DFT results

(10-10)-oriented MgAl2B6 surface (#191), 9.1 Å thin film
functional: HSE
remark: doubtful: it includes the strain energy of another functional's geometry
surface energy γ: 3.0 J/m2

(010)-oriented MgHgS2 surface (#8), 4.1 Å thin film
functional: SCAN+rVV10
remark: doubtful: it includes the strain energy of another functional's geometry
surface energy γ: 0.4 J/m2

MgSc4Ag (P4/mmm)
functional: HSE
remark: doubtful: it includes the strain energy of another functional's geometry
formation energy from the elements: -0.1 eV/atom

Y3RhNi (#11)
functional: PET-OMat-S (machine-learned potential)
V/N: 23 Å³/atom

Ti6In2N (P-3m1), (10-10) surface, 15.3 Å film
functional: HSE
remark: doubtful: it includes the strain energy of another functional's geometry
surface energy γ: 1.7 J/m2

In2S3 (R-3c)
functional: GGA-PBEsol
formation energy from the elements: -0.6 eV/atom
expt.: In2S3 (I41/amd): formation enthalpy = -355.6 kJ/mol (298 K)

Y2Pt4Ga3Si (P-4m2), As substituting for Si, 1 in 4
functional: PET-OMat-S (machine-learned potential)
energy of substitution: 0.6 eV

BaAg2Sn2 (I4/mmm), (100) surface, 4.8 Å film
functional: MS-B86bl
WF: 3.4 eV

L12 TaCo3, Ga-on-Ta substitution (Ga_Ta), on 1 of 8 sublattice sites
functional: HISS
density of states within about 0.4 eV of the Fermi energy: 0.236 states/eV per atom

Rb2AcOsO6 (#225)
functional: r²SCAN
density of states within about 0.4 eV of the Fermi energy: 0.506 states/eV per atom

SrNi2Ge (R-3m)
functional: GGA-PBEsol
Debye temperature from elastic constants: 301.7 K

In3Se2S2 (R3m), N substituting for S (site 1 of 2), 1 in 8
functional: r²SCAN
lattice parameter a: 7.838 Å
unit-cell edge length c: 19.65 Å
average distance from the dopant site to its 4 nearest neighbors: 2.245 Å
relative variation of the volume per atom: -3.763 %

Si3Ge2Sn (#8)
functional: r²SCAN
lattice parameter a: 13.37 Å
lattice parameter b: 4.017 Å
unit-cell edge length c: 5.711 Å

Sn2S3Te (Pm), Bi substituting for Sn (site 2 of 4), 1 in 8
functional: optB88-vdW
remark: doubtful: it includes the strain energy of another functional's geometry
energy of substitution: 0.5 eV

CaLa2ThN4 (#139)
functional: GGA-PBEsol
formation energy from the elements: -1.4 eV/atom

HfFeNiSi2 (I-4m2), Sb substituting for Si, 1 in 10
functional: HSE
density of states within about 0.4 eV of the Fermi energy: 0.324 states/eV per atom

TaSnSe4 (#12), two-dimensional crystal, 3 ML
functional: r2SCAN+D3(BJ)
density of states within about 0.2 eV of the Fermi energy: 0.401 states/eV per atom

(001)-oriented Pd2In surface (#62), 16.5 Å thin film
functional: GGA-PBEsol
WF: 4.5 eV

(110)-oriented BeSiSb2 surface (#122), 8.2 Å thin film
functional: r²SCAN
surface energy γ: 0.8 J/m2

ZrPd4Zn5 (#123)
functional: MACE-MPA-0 (machine-learned potential)
remark: doubtful: the cell is unstable against strain in DFT
bulk modulus K: 113 GPa

RbTlS (#156), Te-on-S substitution (Te_S), on 1 of 9 sublattice sites
functional: GGA-PBEsol
energy of substitution: 0.2 eV

ZrTi3Se12 (#8)
functional: HSE06+D3
V/N: 22 Å³/atom

A15 niobium-germanium (#223), Fe-on-Ge substitution (Fe_Ge), on 1 of 8 sublattice sites
functional: GGA-PBEsol
density of states within about 0.4 eV of the Fermi energy: 1.007 states/eV per atom

Mg2Cd3Te5 (C2)
functional: PET-OMAD-S (machine-learned potential)
formation energy from the elements: -0.6 eV/atom